Simulation summary

GGA-PBEsol predicts that rhombohedral ordered AlP0.75Sb0.25 (R3m, No. 160) has an enthalpy of formation of -0.40 eV atom⁻¹.